First-principles data

Compound	Symmetry	Case	Functional	Result
CuPt-ordered InAs0.5Sb0.5	-	(11-20) surface plane, 8.9 Å thick	PBEsol	EA 4.02 eV
Sn2Ge3CSi4	Cm	-	PBEsol	formation energy 0.28 eV/atom
Sn2CGe	R3m	(11-20) surface plane, 7.8 Å thick	PBEsol	γ_surf 0.64 J/m2
YLuO3	P3m1	(11-20) surface plane, 5.5 Å thick	PBE	EA 1.75 eV
Sc2GaN3	P-3m1	(10-10) surface plane, 10.9 Å thick	LDA	theoretical energy gap 1.02 eV
Cd3SSeTe	P3m1	neutral Se vacancy, 24-atom cell, from the pure elements	PET-OMat-S+D3(BJ) (machine-learned potential)	formation enthalpy 2.61 eV
Si5GeSn4	R3m	-	PBE	average DOS within approximately ±0.4 eV of the Fermi level 0.050 states/eV per atom; VRH shear modulus G 38.59 GPa; Hill-averaged Young's modulus 94.22 GPa; elastic stiffness coefficient c11 112.5 GPa; elastic stiffness coefficient c12 31.74 GPa; elastic stiffness coefficient c13 23.93 GPa
TiHfCN	P4mm	O_N defect (next to 1 Hf and 5 Ti), substitution level 1/8	r2SCAN	average DOS within approximately ±0.4 eV of the Fermi level 0.249 states/eV per atom